Simulation summary

MgTe in F-43m, cubic, under uniaxial strain of -3.6% in the [001] direction, other dimensions fixed by r2SCAN => energy relative to the unstrained cell 6.409 meV/atom, uniaxial stress, positive in tension -1.755 GPa